## Ru (20$\bar{2}$3) grain boundary (structure 2) with S at interstitial site 1
LDA (CP2K, unrelaxed, minimal basis) results
RA product: 0.552 fΩ m²